Q: What does r²SCAN+rVV10 give for a Cl atom (bonded to Al of the surface) of reacted BCl3 (split into BCl2 (on Al and O) and Cl (on Al)) on bare alpha-Al<sub>2</sub>O<sub>3</sub> (0001) (θ = 0.73 nm⁻²) (remark: other products may be lower)?
A: The bond length Cl-Al (to the surface) is 2.12 Å and the height above the adsorbate-free surface's top heavy atom is 2.8 Å.

Q: What does r²SCAN+rVV10 give for a Cl atom (bonded to Al) of intact adsorbed AlMe2Cl on (101)-oriented α-cristobalite SiO<sub>2</sub> with 4.9 × 10¹⁴ surface F atoms/cm² (θ = 0.61 nm⁻²)?
A: The bond length Cl-Al is 2.15 Å and the height above the adsorbate-free surface's top heavy atom is 0.8 Å.